Calculated properties

- Ga1 Hg3 Sr1 (I4mm), on the lattice of SrZn3Ga: r2SCAN meta-GGA average nearest-neighbor distance ⟨d$_{NN}$⟩ 2.610 Å, average distance from the Hg site to its first coordination shell 2.641 Å
- SrPbSe2 (P4/mmm): r2SCAN meta-GGA formation energy from the elements -1.54 eV per atom
- O5 Sr2 Y2 (C2/m), on the lattice of Sr2Sc2O5: DFT (PBEsol) minimum optical phonon frequency ω$_{min}$ at the Γ point (imaginary modes negative) -124.3 1/cm
- Mg2 O3 Zn1 (I4/mmm): PET-MAD-S 1.6 (machine-learned potential) average volume per atom 9.4 Å3/atom